Simulation summary

DD-RSH-CAM predicts that a Pd-on-As substitution in As2Se3 (arsenic triselenide) (C2/m, no. 12) (at the 4i position with 3 Se nearest neighbours at 2.47 Å on average) (remark: this method missed its lab check on levels) has a zero phonon line (hole capture at charge -2) of 0.48 eV and a relaxation energy (hole capture at charge -2) of 0.90 eV.

DD-RSH-CAM predicts that a N-on-S substitution in Zn4SeS3 (P-43m, no. 215) (ordered phase of the alloy) (remark: not converged with the cell's size; this method missed its lab check on levels) has a zero phonon line (electron capture at charge 0) of 3.10 eV, a relaxation energy (electron capture at charge 0) of 0.65 eV, a mean phonon energy (electron capture at charge 0) of 29 meV, a lower bound on the Huang Rhys factor (electron capture at charge 0) of 22.5, a classical barrier to nonradiative capture (electron capture at charge 0) of 2.30 eV and an emission peak if radiative (electron capture at charge 0) of 2.45 eV.

HSE06 hybrid DFT predicts that Co in an interstitial position in Si2CN4 (silicon carbodiimide nitride) (Aea2, no. 41) (remark: a lower state may be missing; this method missed its lab check on levels) has a zero phonon line (hole capture at charge 0) of 3.63 eV, a relaxation energy (hole capture at charge 0) of 2.38 eV, an emission peak if radiative (hole capture at charge 0) of 1.24 eV and an emission width at 300 K (hole capture at charge 0) of 1.00 eV.

r2SCAN with HSE06 band edges predicts that a Ce-on-B substitution in zincblende boron nitride (remark: not converged with the cell's size; not checked against measurements) has a zero phonon line (hole capture at charge 0) of 3.91 eV, a relaxation energy (hole capture at charge 0) of 0.39 eV, a mean phonon energy (hole capture at charge 0) of 138 meV, a lower bound on the Huang Rhys factor (hole capture at charge 0) of 2.8, a classical barrier to nonradiative capture (hole capture at charge 0) of 7.88 eV and an emission width at 300 K (hole capture at charge 0) of 0.55 eV.

r2SCAN with HSE06 band edges gives an Au-on-Sc substitution in C-type scandium oxide (Wyckoff 24d, CN = 6 (O), d_avg = 2.12 Å) a zero phonon line (hole capture at charge -2) of 3.08 eV, a relaxation energy (hole capture at charge -2) of 1.29 eV, a mean phonon energy (hole capture at charge -2) of 45 meV, a classical barrier to nonradiative capture (hole capture at charge -2) of 0.62 eV and an emission width at 300 K (hole capture at charge -2) of 0.68 eV.

r2SCAN with HSE06 band edges predicts that Pt in an interstitial position in ScAl7N8 (Cm, no. 8) (ordered phase of the alloy) (remark: a lower state may be missing; not converged with the cell's size) has a zero phonon line (electron capture at charge +1) of 3.81 eV, a relaxation energy (electron capture at charge +1) of 0.83 eV, a mean phonon energy (electron capture at charge +1) of 68 meV, a classical barrier to nonradiative capture (electron capture at charge +1) of 2.68 eV and an emission width at 300 K (electron capture at charge +1) of 0.60 eV.

r2SCAN with HSE06 band edges predicts that Li on B's site in cubic BAs (F-43m) has a zero phonon line (hole capture at charge -2) of 1.01 eV.

HSE06 hybrid DFT gives a Rh-on-Ti substitution in macedonite (lead titanate) (remark: a lower state may be missing) a zero phonon line (hole capture at charge -2) of 2.26 eV, a relaxation energy (hole capture at charge -2) of 1.54 eV, a mean phonon energy (hole capture at charge -2) of 49 meV, a lower bound on the Huang Rhys factor (hole capture at charge -2) of 31.1 and a classical barrier to nonradiative capture (hole capture at charge -2) of 0.08 eV.

r2SCAN+rVV10 with HSE06 band edges predicts that a vanadium-on-Cd substitution in Mg3CdTe4 (P-43m, no. 215) (ordered phase of the alloy) (remark: this method missed its lab check on levels) has a zero phonon line (electron capture at charge +1) of 1.55 eV, a relaxation energy (electron capture at charge +1) of 0.37 eV, a mean phonon energy (electron capture at charge +1) of 22 meV, a lower bound on the Huang Rhys factor (electron capture at charge +1) of 16.3, a classical barrier to nonradiative capture (electron capture at charge +1) of 0.95 eV and an emission width at 300 K (electron capture at charge +1) of 0.33 eV.

DD-RSH-CAM gives Ni in an interstitial position in InAlP2 (P-4m2, no. 115) (remark: a lower state may be missing; this method missed its lab check on levels) a zero phonon line (electron capture at charge +2) of 1.59 eV, a relaxation energy (electron capture at charge +2) of 0.19 eV, a mean phonon energy (electron capture at charge +2) of 34 meV, a lower bound on the Huang Rhys factor (electron capture at charge +2) of 5.4, a classical barrier to nonradiative capture (electron capture at charge +2) of 2.66 eV and an emission peak if radiative (electron capture at charge +2) of 1.41 eV.

r2SCAN with HSE06 band edges gives Mn on Al's site in GaAl7N8 (Cm) (an ordered alloy, on the 4b site with 4 N neighbours at a mean 1.89 Å) (remark: this method missed its lab check on levels) a zero phonon line (hole capture at charge -1) of 2.65 eV, a relaxation energy (hole capture at charge -1) of 0.68 eV, a mean phonon energy (hole capture at charge -1) of 73 meV, a lower bound on the Huang Rhys factor (hole capture at charge -1) of 9.4, a classical barrier to nonradiative capture (hole capture at charge -1) of 1.42 eV and an emission width at 300 K (hole capture at charge -1) of 0.56 eV.

DD-RSH-CAM predicts that Ni in an interstitial position in cubic zinc sulfide (remark: a lower state may be missing; this method missed its lab check on levels) has a zero phonon line (electron capture at charge +2) of 2.38 eV, a relaxation energy (electron capture at charge +2) of 0.43 eV, a mean phonon energy (electron capture at charge +2) of 29 meV, a lower bound on the Huang Rhys factor (electron capture at charge +2) of 14.7, a classical barrier to nonradiative capture (electron capture at charge +2) of 2.25 eV and an emission peak if radiative (electron capture at charge +2) of 1.96 eV.